- BN in F-43m: dielectric-dependent hybrid r2SCAN calculated band gap 6.7 eV [experimental value: band gap 6.0 eV (cubic, uncertainty 0.5 eV, X-ray emission spectra)]